Simulation summary

[r2SCAN+rVV10] orthorhombic europium tribromide (Cmcm, orthorhombic): density = 5.51 g/cm^3, energy relative to competing phases = 16 meV atom⁻¹, energy of cohesion = 3.56 eV atom⁻¹, D(EF) = 0.88 per eV per atom; vs experimental value: density 5.4 g/cm³ (orthorhombic)
[r²SCAN] Y2SiP (Cmcm): atomic volume = 23 A^3/atom
[r2SCAN+rVV10, without spin-orbit coupling, over all directions] rhombohedral KInCr2O8 (R-3, rhombohedral): effective mass of electrons = 3.07 m₀
[r²SCAN] tetragonal TaNb2O6 (P4_2/mnm, tetragonal): shear modulus = 106 GPa, elastic modulus (E) = 277 GPa
[r2SCAN, for its lowest face] hexagonal Ti6BeTe2 (P-62m, hexagonal): surface energy = 1.29 J/m², work function Φ = 3.77 eV
[PBEsol] NbMnB3 (Cmcm): net magnetic moment μ = 0.0 Bohr magnetons per atom
[r²SCAN] (104)-oriented tetragonal Mg4CuIn3 surface (P4/mmm, tetragonal): surface energy γ = 0.6 J/m²
[RPBE] (113)-oriented tetragonal Lu2IrGa8 surface (P4/mmm, tetragonal): adsorption energy of intact N2 (RPBE) = -0.24 eV
[LDA] ScRh4In3 (I4/mmm), neutral In vacancy: vacancy-induced change in total magnetic moment = 0.00 Bohr magnetons
[G0W0 with spin-orbit coupling] hexagonal antiperovskite Ba3SbN: computed E_gap = 1.4 eV
[r²SCAN] Y3WB7 (Cmcm): net magnetic moment μ = 0.0 Bohr magnetons per atom
[r²SCAN] (110)-oriented orthorhombic Hf3O3N2 surface (Cmcm, orthorhombic): surface energy γ = 1.2 J/m²
[r²SCAN] HfTiRe (Imma), (031) surface: surface energy γ = 2.7 J/m²
[derived from HSE06, and from the study of doping limits (r2SCAN, against HSE06's band edges)] monoclinic Sc2GeTe4 (C2/m, monoclinic): energy difference between the n-type and p-type doping limits = -0.30 eV
[r²SCAN] rhombohedral Ti6O7 (R-3, rhombohedral): atomic volume = 10 A^3/atom
[r²SCAN] (311)-oriented inverse Heusler Fe2CoGa surface: surface energy γ = 2.0 J/m²
[r²SCAN] HfTi2O6 (C2/m): atomic volume = 11 A^3/atom
[r2SCAN+rVV10] (111)-oriented tetragonal YAgBi2 surface (P4/nmm, tetragonal): surface energy γ = 0.8 J/m²
[r²SCAN] triclinic Pr3Re2O9 (P-1, triclinic): E_form = -2.8 eV atom⁻¹
[r²SCAN] (0001)-oriented trigonal ZrAl4C4 surface (P-3m1, trigonal): surface energy γ = 1.2 J/m²
[r2SCAN+rVV10] rhombohedral KLuTe2 (R-3m, rhombohedral): atomic volume = 34 A^3/atom
[r²SCAN] orthorhombic Mn4Fe3Al (Immm, orthorhombic): K0 = 112 GPa
[r²SCAN] (001)-oriented stannite-type Cu2CdSnTe4 surface (remark: on (001), next to Cu): r2SCAN dissociative adsorption energy of H2 (adjacent fragments) = 1.18 eV
[r²SCAN] tetragonal Ta11Ru4 (P4_2/mnm, tetragonal): E_form = -0.3 eV atom⁻¹